formula & symmetry & case & theory & electron affinity by HSE06 [eV] & ionisation energy by HSE06 [eV] \\
\hline
Th$_{2}$N$_{2}$Te & I4/mmm & (001) facet & HSE06, with the vacuum from r2SCAN & 3.84 & 6.21 \\